Computed values

With r2SCAN+SOC, we obtain for Cu3Au-type Ir₃Nb a density of states within about 0.4 eV of the Fermi energy of 0.398 states/eV per atom.
Calculations on the neutral nickel vacancy in AlNiRuTi [F-43m] (supercell size: 32 atoms) with DFT-HSE06 yield a density of states within about 0.4 eV of the Fermi energy of 0.399 states/eV per atom.
With AM05, we obtain for IrLa₃O₇ [Cmcm] a density of states within about 0.4 eV of the Fermi energy of 0.407 states/eV per atom, a DOS spin polarization near EF of -39.01 % and a largest local magnetic moment (spin contribution) of 1.061 μ_B.
With DFT-PBEsol, we obtain for Ti6Nb3FeCo2 [Cmmm] a density of states within about 0.4 eV of the Fermi energy of 0.966 states/eV per atom, a DOS spin polarization near EF of 1.25 %, a polycrystalline shear modulus in the Voigt-Reuss-Hill approximation of 48.36 GPa, a VRH-averaged elastic modulus E of 132.0 GPa, a maximum zone-centre phonon frequency ω_max of the modelled cell of 282.9 cm^-1 and a largest local magnetic moment (spin contribution) of 0.528 μ_B.
Calculations on the neutral gallium vacancy (site 1 of 3) in Ga₄ZnCu₃Ca₂ [P-4m2] (supercell size: 30 atoms) with r2SCAN+D3(BJ) yield a density of states within about 0.4 eV of the Fermi energy of 0.410 states/eV per atom.
Calculations on TaSc₂BC [C2] with vdW-DF-cx yield a density of states within about 0.4 eV of the Fermi energy of 0.557 states/eV per atom.
With vdW-DF-cx, we obtain for neutral antisite platinum on the aluminum sublattice in AlPt₆Mg [P4/mmm] (supercell size: 32 atoms) a density of states within about 0.4 eV of the Fermi energy of 0.810 states/eV per atom.
With DFT-r2SCAN, we obtain for the neutral copper vacancy (12-fold site) in Cu₅Mg [P6/mmm] (supercell size: 36 atoms) a density of states within about 0.4 eV of the Fermi energy of 0.326 states/eV per atom.